DFT results

Crystal & Symmetry & System & Theory & Remark & Result \\
\hline
ScAuSi & P-6m2 & r2SCAN structure & HSE06 + Boltzmann transport with a constant mean free path & not checked against measurements & transverse ordinary magnetoresistance Δρ/ρ$_{0}$ (three-axis mean, B × mean free path = 100 T·nm) 1.2 %; transverse ordinary magnetoresistance Δρ/ρ$_{0}$ (three-axis mean, B × mean free path = 1000 T·nm) 96 %; longitudinal orbital MR ratio [ρ(B) − ρ(0)]/ρ(0) at Bℓ = 100 T nm, three-axis mean 0.068 %; longitudinal orbital MR ratio [ρ(B) − ρ(0)]/ρ(0) at Bℓ = 1000 T nm, three-axis mean 1.5 % \\
interstitial oxygen near the interface between amorphous Al$_{2}$O$_{3}$ and the underlying amorphous InGaZn$_{4}$O$_{7}$ & - & 0.6 Å into the amorphous InGaZn4O7 from interface 2, bonded to 1 In + 1 O + 1 Zn at charge 0, bonded to 1 Al + 2 In + 1 Zn at charge -2, Fermi level at the VBM of amorphous InGaZn4O7, against O2 molecules & HISS & one site in one model; not checked against measurements & formation energy for a defect charge of 0 0.59 eV \\